Computed values

Task: estimate the LAK on r2SCAN geometries result for an O atom (bonded to 2 In and 2 Zn; 3.07 Å from the defect) (the higher in coupling of 2 such) at interstitial H (charge -1; as a hydroxyl; nearest metals Zn at 2.4 Å, In at 2.4 Å, In at 2.8 Å, Zn at 3.0 Å and In at 3.0 Å) in amorphous InZnO_x (In/Zn = 1/2) (remark: such values missed their lab check; a learned potential made the glass; it may ionize in a larger cell; metals trap two of the electrons, and in HSE06 such forms are almost never as stable as charge +1).
Answer: ¹⁷O quadrupolar coupling constant C_Q 2.31 MHz

Task: estimate the LAK with a full core hole on r2SCAN geometries result for an O atom (neighbours Ga at 1.88 Å (which has 4 O), In at 2.14 Å (5 O), In at 2.19 Å (5 O)) in InGaZnO₄ (amorphous, low density, 4.75 g/cm³) (defect-free, quenched sample 4, 1 eV broadening, energy scale calibrated to ZnO's measured peak) (remark: such values missed their lab check; a learned potential made the glass).
Answer: rising-edge energy at 0.25 Mb in the O K-edge absorption spectrum 531.56 eV, absorption-weighted mean photon energy ⟨E⟩ at the O K edge from 528 to 548 eV 538.29 eV, 1st peak energy in O K-XANES (of 5 peaks) 534.0 eV, energy position of oxygen K-edge XANES peak 2 of 5 536.3 eV, energy of the 3rd of 5 absorption maxima at the oxygen K edge 538.7 eV and O K-edge XANES peak energy (peak 4 of 5) 540.8 eV

Task: estimate the ωB97M-V//ωB97X-D3(BJ) result for the gas-phase reaction CH3C(O)OH + cyclo[CH2SiH2CH2SiH2] → CH3SiH2CH2SiH2OC(CH3)O (second reactant: a molecular model of a carbosilane ring of two Si; surface modeled: a low-k organosilicate) (remark: not checked against measurements).
Answer: 298 K reaction enthalpy -175.3 kJ/mol, reaction free energy ΔG at 100 °C and 1 bar -118.9 kJ/mol, reaction free energy ΔG at 200 °C and 1 bar -103.0 kJ/mol, reaction free energy ΔG at 300 °C and 1 bar -87.2 kJ/mol and reaction free energy ΔG at 400 °C and 1 bar -71.4 kJ/mol

Q: What does r2SCAN+rVV10 with HSE06 band edges give for Mg replacing Sn in tetragonal OSn (remark: this method missed its lab check)?
A: The single stable charge state of the dopant is 0.00 e.